formula; theory; shortest adatom–Cu bond length at the saddle point of the hop with the lowest activation energy [Å]; h_TS of the easiest hop (zero at the clean surface's outermost atom) [Å]; Bader charge in the transition state (TS) of the easiest hop [e]; adatom spin moment magnitude (Hirshfeld) at the lowest-barrier hopping saddle point [Bohr magnetons]
single Si atom adsorbed on Cu(110); r²SCAN+rVV10; 2.22; 0.98; 0.22; 0.00